At the DFT (r2SCAN) level, PtAu3 in P4/mmm shows an average DOS within approximately ±0.2 eV of the Fermi level of 0.378 states/eV per atom and a ⟨v_F⟩ of 8.671 10⁵ m/s. According to DFT (PBEsol), the Ru2Ti3W(110) surface in P4/mmm, no. 123 (6.5 Å film) has an average DOS within approximately ±0.2 eV of the Fermi level of 1.244 states/eV per atom. According to r2SCAN+SOC, the (100) surface of LaGa3Al in I4mm (11.2 Å film) has an average DOS within approximately ±0.2 eV of the Fermi level of 0.314 states/eV per atom. According to LDA (VWN), the Co2RuTa(100) surface in I4/mmm, no. 139 (9.2 Å film) has an average DOS within approximately ±0.2 eV of the Fermi level of 1.295 states/eV per atom. According to DFT (r2SCAN), As4CuPdSr2 in Amm2, no. 38 (remark: doubtful) has an average DOS within approximately ±0.2 eV of the Fermi level of 0.373 states/eV per atom. At the DFT (LDA) level, the BaIn2Ir(110) surface in Cmcm, no. 63 (12.3 Å film) (remark: doubtful) shows an average DOS within approximately ±0.2 eV of the Fermi level of 0.724 states/eV per atom. According to hybrid DFT (HSE06), the C2Ge5Si3(010) surface in Imm2, no. 44 (5.4 Å film) has an average DOS within approximately ±0.2 eV of the Fermi level of 0.183 states/eV per atom. At the DFT (PBEsol) level, the (100) surface of La2Pd4P3 in I-4m2 (6.2 Å film) shows an average DOS within approximately ±0.2 eV of the Fermi level of 0.467 states/eV per atom. According to DFT (r2SCAN), a (110) surface slab of GaPdRhZn (about 8 Å thick, with Sn for the outermost Ga) has an average DOS within approximately ±0.2 eV of the Fermi level of 0.282 states/eV per atom. According to DFT (r2SCAN), a (100) surface slab of Ni5Pd7 (about 11 Å thick) has an average DOS within approximately ±0.2 eV of the Fermi level of 0.811 states/eV per atom, a spin polarization around the Fermi energy of -53.82 % and a largest atomic spin magnetic moment of 1.117 Bohr magnetons. According to DFT (PBEsol), FeGe2MnY in I-4m2, no. 119 has an average DOS within approximately ±0.2 eV of the Fermi level of 0.499 states/eV per atom, a spin polarization around the Fermi energy of -18.35 % and a largest atomic spin magnetic moment of 2.297 Bohr magnetons. According to SOGGA, the LaRu(11-20) surface in P63/mmc, no. 194 (4.9 Å film) has an average DOS within approximately ±0.2 eV of the Fermi level of 0.775 states/eV per atom. At the DFT (PBEsol) level, the AlIrMn2(110) surface in F-43m, no. 216 (6.2 Å film) shows an average DOS within approximately ±0.2 eV of the Fermi level of 1.095 states/eV per atom, a spin polarization around the Fermi energy of 5.67 % and a largest atomic spin magnetic moment of 3.409 Bohr magnetons. At the DFT (LDA) level, MoNi2Si2 in P4/mbm shows an average DOS within approximately ±0.2 eV of the Fermi level of 0.157 states/eV per atom. At the DFT (PBEsol) level, a (100) film of TaWAu (about 8 Å thick, with Pt for the outermost Au) shows an average DOS within approximately ±0.2 eV of the Fermi level of 0.720 states/eV per atom. According to BEEF-vdW, the Ga6La2Ni(111) surface in Fm-3m, no. 225 (15.3 Å film) has an average DOS within approximately ±0.2 eV of the Fermi level of 0.433 states/eV per atom.